We ran harmonic transition-state theory on rev-vdW-DF2 on the elementary step RhCl(CO)2* → RhCl(CO)* + CO* on Rh(111) at an Cl precoverage of 3.0 nm⁻² (cell cross-section 1.01 nm^2) (remark: this method missed its lab check on clean surfaces' barriers) and found that its log10 of the forward rate constant in s⁻¹ (200 °C) is 11.9, its log10 of the forward rate constant in s⁻¹ (300 °C) is 12.1, its log10 of the forward rate constant in s⁻¹ (400 °C) is 12.2, its log10 of the backward rate constant in s⁻¹ (300 °C, per site at unit coverages) is 7.6 and its log10 of the reaction probability per collision from the gas (300 °C, if the layer doesn't block it) is 0.0.